Computed values

Formula & Space group & Method & Remark & Result \\
\hline
CrPdTe$_3$ & #148 & r2SCAN meta-GGA & - & C$_{15}$ -2.8 GPa \\
AgBaS$_6$Sn$_2$ & #15 & r²SCAN+rVV10 & elastically unstable & C$_{11}$ 70.7 GPa; C$_{12}$ 38.9 GPa; C$_{13}$ 26.9 GPa; C$_{22}$ 70.9 GPa; C$_{23}$ 22.0 GPa; C$_{33}$ 61.0 GPa \\
Cu$_2$C$_5$NH$_4$SCl & #7 & r2SCAN meta-GGA & - & C$_{11}$ 40.8 GPa; C$_{12}$ 16.8 GPa; C$_{13}$ 18.4 GPa; C$_{22}$ 95.5 GPa; C$_{23}$ 19.7 GPa; C$_{33}$ 29.9 GPa \\
C$_{15}$H$_{11}$ClO$_2$ & #2 & r²SCAN+rVV10 & - & C$_{44}$ 3.8 GPa; C$_{55}$ 7.6 GPa; C$_{66}$ 4.9 GPa; C$_{14}$ 0.3 GPa; C$_{15}$ 0.5 GPa; C$_{16}$ -0.8 GPa \\